Computed values

[DFT-HSE06] ferroelectric orthorhombic hafnium(IV) oxide, O monovacancy adjacent to an O monovacancy (V_O–V_O), charge +1, spin 1/2, on the O site with 3 Hf at a mean 2.10 Å and the O site with 4 Hf at a mean 2.18 Å, about C1 symmetry, nucleus: Hf with 6 O at 2.04 to 2.22 Å, 6.5 Å from the atom with the most spin (remark: hardly checked against measurements for such a metal; the electron may be partly the host's own; the orbital term is left out, and may be large; the isotropic part lacks core polarization): ¹⁷⁷Hf principal hyperfine coupling constant (smallest in magnitude) = 41.7 MHz, hafnium-177 hyperfine interaction tensor eigenvalue with the middle absolute value = 44.7 MHz, largest-magnitude principal value of the ¹⁷⁷Hf hyperfine tensor = 59.4 MHz